r2SCAN+rVV10 gives w-GaN with 6.25% Si and 2.08% compensating vacancies on the cation sublattice (0 GPa, one Ga₄₄Si₃N₄₈ quasirandom supercell, lowest of the unconstrained ferroelectric switching paths found, 48 formula units) (remark: not checked against measurements) a ferroelectric switching barrier of 97.8 meV per formula unit.